## GaAl2N3 (P4/nmm), neutral Ga vacancy, 48-atom cell, from the pure elements
PBEsol results
E_form: 4.66 eV

## Cd5 Mg1 Te7 Zn1 (R3m), neutral Te monovacancy (site 6 of 7), 42-atom host supercell, chemical potentials taken from the elemental phases
PET-MAD-S 1.6 (machine-learned potential) results
E_form: 2.82 eV

## Mn1 Pd8 (I4/mmm), neutral Pd monovacancy (next to 2 Mn and 10 Pd), 27-site supercell, μ_Mn at the Mn-rich limit
PBEsol results
E_form: 1.46 eV

## Cl2 F2 Tc1 (Cmmm), neutral Tc monovacancy, 30-atom host supercell, chemical potentials taken from the elemental phases
r2SCAN+SOC results
remark: doubtful: it includes the strain energy of another functional's geometry
E_form: 6.44 eV